Simulation summary

According to r²SCAN+rVV10, PtTeCl2 [P21/m] has an electron mass (along b) of 0.29 m_e, an electron mass (at 13° from [10−1]) of 0.49 m_e and an electron mass (at 10° from [101]) of 1.8 m_e.

According to r²SCAN+rVV10, triclinic C16H38Br2N2O2 [P-1, no. 2] has an electron mass (at 25° from [1−10]) of 0.72 m_e, an electron mass (at 4° from [10−1]) of 1.4 m_e and an electron mass (at 6° from [111]) of 2.2 m_e.

At the r²SCAN level, hexagonal ScGaS2 [P63/mmc, no. 194] shows an electron mass (in the ab plane) of 0.64 m_e and an electron mass (along c) of 11 m_e.

At the r²SCAN+rVV10 level, monoclinic C14H13IN2O5 [Cc, no. 9] shows an electron mass (along c) of 7.5 m_e.

At the r²SCAN+U level, AcCrTeO6 [P312] shows an electron mass (in the ab plane) of 0.66 m_e and an electron mass (along c) of 0.65 m_e.

At the r²SCAN+rVV10 level, monoclinic KTlCuBr4 [P21/m, no. 11] shows an electron mass (along b) of 0.62 m_e, an electron mass (at 17° from c) of 18 m_e and an electron mass (at 17° from the normal to the bc plane) of 45 m_e.

According to r²SCAN, ScInTeO6 [P-31c] has an electron mass (in the ab plane) of 0.37 m_e and an electron mass (along c) of 0.38 m_e.

At the r²SCAN level, monoclinic LaTcO4Br [C2/m, no. 12] shows an electron mass (along a) of 2.7 m_e, an electron mass (along b) of 5.0 m_e and an electron mass (normal to the ab plane) of 18 m_e.

According to r²SCAN, TlPbAs3S6 [Fdd2] has an electron mass (along c) of 0.32 m_e, an electron mass (along a) of 1.8 m_e and an electron mass (along b) of 13 m_e.

At the r²SCAN level, brookite (titanium(IV) oxide) shows an electron mass (along c) of 0.70 m_e, an electron mass (along b) of 3.2 m_e and an electron mass (along a) of 4.5 m_e. In the lab, TiO2 (anatase, I41/amd) shows an electron mass of 1 m_e (approximate) and an electron mass of 1 m_e (smallest effective mass, slightly oxygen-deficient).

At the r²SCAN level, rhombohedral Be2(BO3)Br [R-3c, no. 167] shows an electron mass (in the ab plane) of 0.48 m_e and an electron mass (along c) of 0.43 m_e.

At the r²SCAN+rVV10 level, tetragonal Cu2MgGeTe4 [I-42m, no. 121] shows an electron mass (in the ab plane) of 0.29 m_e and an electron mass (along c) of 0.44 m_e.

At the r²SCAN+U level, monoclinic YMnF7 [P21/c, no. 14] shows an electron mass (along c) of 4.0 m_e and an electron mass (along b) of 12 m_e.

At the r²SCAN+rVV10 level, C14H40Si6 [P-1] shows an electron mass (at 15° from [1−1−1]) of 0.52 m_e, an electron mass (at 13° from [11−1]) of 0.77 m_e and an electron mass (at 6° from [111]) of 0.96 m_e.

At the r²SCAN+rVV10 level, monoclinic LiPb2NpTe4 [P2/m, no. 10] shows an electron mass (along b) of 0.18 m_e, an electron mass (at 2° from [101]) of 1.1 m_e and an electron mass (at 3° from [10−1]) of 13 m_e.

At the r²SCAN+U level, tetragonal Zn3CoFe8O16 [P-4m2, no. 115] shows an electron mass (in the ab plane) of 1.6 m_e.